| formula | space group | method | remark | result |
|---|---|---|---|---|
| MgGa2Te3Se | P1 | r2SCAN+rVV10 and r2SCAN | signs depend on the cell's orientation | piezoelectric polarisation per unit strain, e11 -0.01 C/m²; piezoelectric polarisation per unit strain, e12 -0.01 C/m²; piezoelectric polarisation per unit strain, e13 -0.02 C/m²; piezoelectric polarisation per unit strain, e14 -0.07 C/m²; piezoelectric polarisation per unit strain, e15 -0.03 C/m²; piezoelectric polarisation per unit strain, e16 0.01 C/m² |
| Sn4TeS3 | Pm | r2SCAN+rVV10 and r2SCAN | signs depend on the cell's orientation | piezoelectric polarisation per unit strain, e11 0.41 C/m²; piezoelectric polarisation per unit strain, e12 0.19 C/m²; piezoelectric polarisation per unit strain, e13 -0.26 C/m²; piezoelectric polarisation per unit strain, e15 0.11 C/m²; piezoelectric polarisation per unit strain, e24 -0.06 C/m²; piezoelectric polarisation per unit strain, e26 0.30 C/m² |
| C4H7KO6 | Cc | r2SCAN+rVV10 and r2SCAN | signs depend on the cell's orientation | piezoelectric polarisation per unit strain, e31 0.12 C/m²; piezoelectric polarisation per unit strain, e32 -0.03 C/m²; piezoelectric polarisation per unit strain, e33 0.40 C/m²; piezoelectric polarisation per unit strain, e35 -0.19 C/m² |
| RuSi4P4 | P1 | DFT-r2SCAN | signs depend on the cell's orientation | piezoelectric polarisation per unit strain, e31 0.01 C/m²; piezoelectric polarisation per unit strain, e32 0.03 C/m²; piezoelectric polarisation per unit strain, e33 0.06 C/m²; piezoelectric polarisation per unit strain, e34 0.08 C/m²; piezoelectric polarisation per unit strain, e35 -0.08 C/m²; piezoelectric polarisation per unit strain, e36 0.03 C/m² |
| BaCaMgSbP | Cmc2_1 | r2SCAN+rVV10 and r2SCAN | signs depend on the cell's orientation | piezoelectric polarisation per unit strain, e15 0.01 C/m²; piezoelectric polarisation per unit strain, e24 0.39 C/m²; piezoelectric polarisation per unit strain, e31 -0.18 C/m²; piezoelectric polarisation per unit strain, e32 0.93 C/m²; piezoelectric polarisation per unit strain, e33 -0.28 C/m² |
| half-Heusler lithium zinc arsenide | - | DFT-r2SCAN | signs depend on the cell's orientation | piezoelectric polarisation per unit strain, e14 0.68 C/m² |
| AuGeAs | C2 | DFT-r2SCAN | signs depend on the cell's orientation | piezoelectric polarisation per unit strain, e14 -0.08 C/m²; piezoelectric polarisation per unit strain, e16 0.11 C/m²; piezoelectric polarisation per unit strain, e21 0.03 C/m²; piezoelectric polarisation per unit strain, e22 0.11 C/m²; piezoelectric polarisation per unit strain, e23 0.04 C/m²; piezoelectric polarisation per unit strain, e25 -0.15 C/m² |
| Mg3In2Se6 | R3 | r2SCAN+rVV10 and r2SCAN | signs depend on the cell's orientation | piezoelectric polarisation per unit strain, e11 -0.01 C/m²; piezoelectric polarisation per unit strain, e14 0.02 C/m²; piezoelectric polarisation per unit strain, e15 -0.15 C/m²; piezoelectric polarisation per unit strain, e22 0.00 C/m²; piezoelectric polarisation per unit strain, e31 -0.23 C/m²; piezoelectric polarisation per unit strain, e33 0.36 C/m² |